According to r2SCAN+rVV10//rev-vdW-DF2, the reaction SiH3N(CH3)2* → SiH2N(CH3)2* + H* on Si-terminated NbSi2(10-12) precovered with 6.5 Br per nm² (1.53 nm² cell) (remark: the same calculation in rev-vdW-DF2 missed its lab check on clean surfaces' barriers; the surface itself rearranges; the layer rearranges into a higher form than its reference, and a lower one may exist; getting through the layer probably has a higher barrier; it binds differently on the clean surface) has a coverage-induced shift of the transition-state energy from its clean-surface value, both relative to the gas phase of 1.89 eV. According to LAK on r2SCAN geometries, an O atom (bonded to 4 In; 3.25 Å from the defect) at an O vacancy (charge 0; the missing O was bonded to 2 In and 1 Zn; nearest metals In at 1.5 Å, In at 1.9 Å, Zn at 2.1 Å, Zn at 3.6 Å and In at 3.6 Å) in a-InZnO (In:Zn = 2:1) (remark: such values missed their lab check; a learned potential made the glass; includes a lasting rearrangement of the glass) has a C_Q (e²qQ/h) of ¹⁷O of 2.15 MHz. According to RPBE at r2SCAN's lattice, N on O's site next to W on Hf's site in HfZrO4 in Pc (polar orthorhombic phase, Hf and Zr in alternate (001) planes, charge 0, at a 3-fold site of O, C1 symmetry, local vibrational mode: the only one, mainly a stretch of W-N) (remark: its lab check passed, but had no case like this) has a harmonic wavenumber of 944 1/cm. At the rev-vdW-DF2 level, H elimination from adsorbed Si$_3$H$_8$ to adsorbed SiH$_3$SiH$_2$SiH$_2$ on Si-terminated PtSi(011) (lattice axes b < a < c) carrying 6.3 Cl/nm² (in-plane cell area 1.58 nm²) (remark: the surface itself rearranges) shows a r(Si···H) of the scissile bond in the transition structure of 2.04 Å, a magnitude of the TS imaginary frequency with the slab atoms held fixed of 536 1/cm, a net Bader charge of the adsorbate at the transition state of 0.39 e and a zero-point energy correction to the forward activation energy of -0.04 eV. According to r2SCAN on HSE06 geometries, a S$_{Ge}$-In$_{Ge}$ pair in diamond-cubic germanium (at the measured lattice, charge 0, spin 1/2, about C3v symmetry, nucleus: Ge with 4 Ge at 2.45 Å, 6.1 Å from the atom with the most spin, mean of 6 alike) (remark: the cell is far too small for this state; sensitive to the k-mesh; the isotropic part lacks core polarization) has an a$_{iso}$(⁷³Ge) of -17.7 MHz and a ⁷³Ge dipolar hyperfine constant T (A∥ = a$_{iso}$ + 2T) of -0.47 MHz. At the DFT-HSE06 level, Pd on Zn's site in wurtzite ZnO in P63mc (charge 0, spin 1, about Cs symmetry, nucleus: Zn with 4 O at 1.96 to 1.99 Å, 3.12 Å from the atom with the most spin, mean of 2 alike) (remark: the isotropic part lacks core polarization) shows a ⁶⁷Zn principal hyperfine coupling constant (smallest in magnitude) of -1.56 MHz, a zinc-67 hyperfine interaction along the principal axis of intermediate coupling strength of -1.80 MHz and a largest-magnitude principal value of the ⁶⁷Zn hyperfine tensor of -2.24 MHz. According to optB88-vdW//rev-vdW-DF2, Rh(cod)(Cp)* → Rh(cyclo[CCHCHCHCH])(cod)* + H* on Rh(100) (cod: 1,5-cyclooctadiene) (remark: this method puts whole depositions too far uphill; an adsorbate's ring lies on the surface, and has nearly left its metal) has a reaction energy E$_{rxn}$, non-interacting separate adsorbates of -2.16 eV. At the CCSD(T)//ωB97X-D3(BJ) level, the gas-phase dipolar dissociation e⁻ + AuCl(PF$_3$) → AuCl⁻ + PF$_3$⁺ + e⁻ (remark: not checked against measurements) shows a thermochemical onset at 0 K of 11.55 eV. At the one-shot HSE06 on r2SCAN+rVV10 orbitals and geometries level, an unsupported w-AlN(0001) film (P6_3mc, 7 cation layers) (2×2 supercell, 3 OH⁻ added on the face P points toward and 3 H⁺ on the opposite face, 1 substitutional In_Al per 33 Å² in the middle layers) (remark: not checked against measurements) shows a solution energy (taking up wurtzite InN and giving off wurtzite AlN) of 0.770 eV per In. According to PBEsol on HSE06 geometries, a Zr$_{Hf}$-Al$_{Hf}$ pair in monoclinic hafnium(IV) oxide in P2$_1$/c, no. 14 (charge 0, spin 1/2, about C1 symmetry, nucleus: O with 3 Hf at 2.04 to 2.17 Å, 2.74 Å from the atom with the most spin) (remark: a lower, rearranged state exists) has an isotropic ¹⁷O HFCC of -6.42 MHz, an electron–nuclear dipolar coupling constant T for ¹⁷O (A∥ = A$_{iso}$ + 2T) of -10.7 MHz, a nuclear quadrupole coupling constant of ¹⁷O of 1.01 MHz and a local spin population from Voronoi analysis of 0.067 electrons. According to RPBE, F diffusion along the Σ17 (530)[001] symmetric tilt grain boundary in bcc Mo (remark: the same calculation in r2SCAN missed its lab check) has a ΔE$_{seg}$ (reference: most stable solute site in bulk Mo, negative = segregation favored) of -2.14 eV. According to rev-vdW-DF2, the reaction CH3NCCH2* → CH2CNCH2* + H* on Al/Cu-terminated η2-CuAl(001) (axes b < c < a) (remark: the barrier may be too low, as DFT didn't follow the whole path) has a r(C···H) of the scissile bond in the transition structure of 2.09 Å, a magnitude of the TS imaginary frequency with the slab atoms held fixed of 372 1/cm, a net Bader charge of the adsorbate at the transition state of -1.91 e and a zero-point energy correction to the forward activation energy of -0.18 eV. According to r2SCAN on HSE06 geometries, Ti on Mg's site next to interstitial H in MgO in Fm-3m (charge 0, spin 1/2, about Cs symmetry, nucleus: O with 6 Mg at 2.03 to 2.19 Å and 1 H at 2.04 Å, 3.65 Å from the atom with the most spin) (remark: in a test radical the isotropic part was over 25% off the all-electron value) has an isotropic ¹⁷O HFCC of 6.75 MHz and an electron–nuclear dipolar coupling constant T for ¹⁷O (A∥ = A$_{iso}$ + 2T) of 1.05 MHz. According to RPBE//rev-vdW-DF2, NH adsorbed on Al/Co-terminated CoAl(110) precovered with 14.3 Al per nm² (0.91 nm² cell) (remark: the same calculation in rev-vdW-DF2 missed its lab check on clean surfaces) has an E$_{form}$ using NH$_3$ gas and H$_2$ gas as references of -0.81 eV and a change in adsorption energy relative to the clean surface (positive = weaker binding) of -0.84 eV. According to ωB97X-D3(BJ), the gas-phase abstraction Pt(CH3)2(cod) + O → Pt(CH2)(CH3)(cod) + OH (cod: 1,5-cyclooctadiene) has a ΔS‡(298 K, 1 bar) from separated reactants on the triplet surface of -128.4 J/(mol K) and a zero-point energy contribution to the activation enthalpy relative to the separated reactants on the triplet pathway of -9.7 kJ/mol. At the harmonic transition-state theory on RPBE//rev-vdW-DF2 level, the reaction AlI3* → AlI2* + I* on Al-terminated Al3Ta(110) precovered with 7.2 Br per nm² (1.4 nm² cell) (remark: the layer has a lower arrangement that the search missed; the surface itself rearranges; counts from the reactant's rearranged layer; may include a further rebuilding of the surface; any barrier to entering the layer is left out; may be too fast, as any rise to the separated fragments isn't counted) shows a log10(reaction probability per collision from the gas) at 300 °C, site blocking by the layer ignored of -13.0. At the r2SCAN ΔSCF on r2SCAN+rVV10 geometries level, an O atom (bonded to 3 Ta of the surface) of reacted OH (split into O (on Ta) and H (on Ta)) on bare Ta(110) (coverage 0.81 per nm²) (remark: not checked against measurements; other products may be lower) shows a work-function-corrected O 1s binding energy shift vs. O with 2 bonded H neighbours in H$_2$O vapour (Φ of the adsorbate-free surface added) of -4.48 eV, an oxygen 1s chemical shift (initial-state part, relative to oxygen bonded to 2 H in H$_2$O vapour, after adding the work function of the surface without adsorbates) of 1.35 eV and a final-state (FS) term of the O 1s CLS (ref. O bound to 2 H in H$_2$O gas, adsorbate-free surface WF added) of -5.83 eV. At the HSE06-D3(BJ)//r2SCAN+rVV10 level, a neutral As atom on N's site in clean AlN(11$\bar{2}$0) surface (in-plane supercell area of 1.07 nm²) (remark: r2SCAN+rVV10 missed its lab check) shows a segregation energy, L5 → L1, negative if favored of -4.18 eV, a segregation energy from the fifth atomic layer to the second atomic layer (negative if favourable) of -0.66 eV, an energy change on moving the atom from the fifth to the third atomic layer, negative if favourable of -0.44 eV and a segregation energy from the fifth atomic layer to the fourth atomic layer (negative if favourable) of -0.05 eV. At the r2SCAN+rVV10 level, a freestanding ZrO$_2$ membrane with (101) faces and 6 cation layers, derived from the tetragonal P42/nmc polymorph (indexed on a 3.6 × 3.6 × 5.2 Å cell, with 2 H2O taken up on each face, doped with 1 Al for Zr and 1 interstitial H per 45 Å² cell, dopants in the outermost cation layer) (remark: not checked against measurements) shows a ⟨ECoN⟩ of Al of 4.8, an average nearest-neighbor bond length of Al of 1.856 Å, an average Bader charge of Al of 2.51 e, a minimum separation d$_{min}$ between aluminum and hydrogen atoms of 2.72 Å and a mean change of the bond vectors well away from the dopants of 0.01 Å. At the transition-state theory with Eckart tunneling on ωB97M-V//ωB97X-D3(BJ) level, the gas-phase reaction Rh(EtCp)(CO)2 + OH ⟶ Rh(cyclo[C(CHCH$_3$)CHCHCHCH])(CO)$_2$ + H$_2$O, an abstraction (remark: not checked against measurements; overstated, as the saddle lies below the reactants) shows a log₁₀[k$_∞$(100 °C)/(cm³ molec⁻¹ s⁻¹)] of -10.1, a log₁₀[k$_∞$(200 °C)/(cm³ molec⁻¹ s⁻¹)] of -10.7, a log₁₀[k$_∞$(300 °C)/(cm³ molec⁻¹ s⁻¹)] of -11.1 and a log₁₀[k$_∞$(400 °C)/(cm³ molec⁻¹ s⁻¹)] of -11.3. At the RPBE+D4 level, lattice diffusion of Ag in Cu (remark: the same calculation in r2SCAN missed its lab check) shows a diffusion activation energy Q, including any defect formation of 2.35 eV. According to HSE06 + transition-state theory with r2SCAN prefactors, an O vacancy holding one H in amorphous Ga-Zn oxide (Ga:Zn = 2:1) (mean over sites) (remark: a learned potential made the glass; not checked against measurements) has a log10 k$_{hop}$(100 °C) in s⁻¹, minimum-E$_a$ H migration between metal cations, defect charge +1 of -12.1 and a log10 k$_{hop}$(400 °C) in s⁻¹, minimum-E$_a$ H migration between metal cations, defect charge +1 of -0.8. According to r2SCAN+rVV10, the reaction O-H* + Si2Cl6 → O-Si(SiCl3)Cl2* + HCl (first ligand exchange; SiCl3 = trichlorosilyl) on GaN(0001) with 0.75 ML OH and 0.25 ML H$_2$O on the uppermost Ga atoms (ML per top Ga) (A = 1.05 nm² per surface cell) (remark: the polar slab has an unscreened field) has a R(H-Cl) in the transition-state geometry, new bond of 3.23 Å, a R(Si-O) in the transition-state geometry, new bond of 2.26 Å, a R(O-H) in the transition-state geometry, bond broken of 0.97 Å, a R(Si-Cl) in the transition-state geometry, bond broken of 2.08 Å and a lower bound on the size of the imaginary frequency along the reaction coordinate at the TS of 73 1/cm. According to harmonic transition-state theory on r2SCAN+rVV10//rev-vdW-DF2, the reaction Ru(PhEt)(chd)* → Ru(PhEt)* + chd* on Ru(0001) precovered with 7.5 O per nm² (1.59 nm² cell, PhEt: ethylbenzene, chd: 1,3-cyclohexadiene) (remark: the same calculation in rev-vdW-DF2 missed its lab check on clean surfaces' barriers; the path may rise further; any barrier to entering the layer is left out; only an estimate, as no saddle converged; may be too fast, as any rise to the separated fragments isn't counted) has a log10(reaction probability per collision from the gas) at 300 °C, site blocking by the layer ignored of -1.5.